Simulation summary

r2SCAN run on As5Sc6Se in C2/m, #12 finished: calculated bandgap = 0.0 eV
r2SCAN+U run on O9Ti5 in P1, #1 finished: number of electrons in occupied 3d states per Ti atom = 2.0, centre of gravity of the occupied Ti 3d states with respect to the top of the valence band = -5.12 eV, number of electrons in occupied 2p states per O atom = 4.9, centre of gravity of the occupied O 2p states with respect to the top of the valence band = -5.20 eV
r2SCAN run on Ca2YScS4 in P2/m finished: interband ε_2 at 0.5 eV = 1.6, interband ε_2 at 0.75 eV = 0.90, interband ε_2 at 1 eV = 2.3, interband ε_2 at 1.25 eV = 6.8, interband ε_2 at 1.5 eV = 3.2, interband ε_2 at 2 eV = 1.8
r2SCAN+U+rVV10 run on CaCo2Mn4O12 in P1, #1 finished: energy separation between the spin-up and spin-down valence band maxima = 0.45 eV, spin splitting between the conduction band edges = 0.53 eV
r2SCAN run on F10ORb2Sb2 in P21/c, #14 finished: average volume per atom = 17 Å³ per atom
r2SCAN run on Nb2Rh2Ta7 in P-1, #2 finished: N(E_F) = 0.75 per eV per atom
r2SCAN run on CaPt2ScZn in I-4m2, #119 finished: bulk modulus = 98 GPa
r2SCAN run on InScZr2 in I4/mmm, #139 finished: shear modulus = 45.8 GPa, E = 117 GPa, Poisson's ratio ν = 0.28, density = 6.31 g/cm³, hydrostatic bulk modulus = 87.2 GPa, A^U = 0.59